[r2SCAN+U] Na6FeO4 in Cmc21: calculated band gap E_g = 0.4 eV
[r2SCAN] ScCuSi in P-62m: V/N = 15 Å^3/atom
[HSE06, on the structure from r2SCAN+U, of the electrons alone, at long wavelengths] LiCrMo2O8 in P-1: Δn = 0.062, refraction index = 1.941
[r2SCAN+rVV10] HfW2O8 in C2/c: V/N = 13 Å^3/atom
[r2SCAN] SmTh3N4 in Pm-3m: elastic shear modulus = 94 GPa, elastic modulus = 241 GPa
[Boltzmann equation in r2SCAN] spinel MnCr2S4, temperature: 300: average phonon linewidth-to-frequency ratio at 300 K from the Boltzmann transport equation with r2SCAN = 0.57 %, r2SCAN BTE coherent share of κ_lat at 300 K = 1.64 %
[r2SCAN, from the optical spectrum] Ba4Zn3Ga5 in P-6m2: intraband plasma frequency = 3.08 eV
[r2SCAN+U with independent particles and HSE06's gap, where absorption reaches 1 per μm] CuZnW2O8 in P1, gap: HSE06, wavelength: 589, thickness: 100 (remark: by direct transitions alone, 0.12 eV above the indirect gap): optical absorption edge taken at α = 1 μm⁻¹ = 3.71 eV